Computed values

Crystal; Case; Method; Remark; Decadic logarithm of the forward rate coefficient in s⁻¹ at 200 °C; Decadic logarithm of the forward rate coefficient in s⁻¹ at 300 °C; Decadic logarithm of the forward rate coefficient in s⁻¹ at 400 °C
Ir(CH2CHCH2)(CO)3* dissociation to Ir(CO)3* + CH2CHCH2* on CH2CHCH2-precovered Ir(111) (3.1 CH2CHCH2 nm⁻²); simulation cell of 1.61 nm² in the surface plane; harmonic transition-state theory on optB88-vdW//rev-vdW-DF2; "the same calculation in rev-vdW-DF2 missed its lab check on clean surfaces' barriers; a bond is so stretched that an adsorbate may be little more than its pieces; a ligand is bound by another atom than usual; the barrier may be far too high, as the path may not begin at the reactant's lowest pose; may be too fast, as any rise to the separated fragments isn't counted"; 7.4; 8.6; 9.4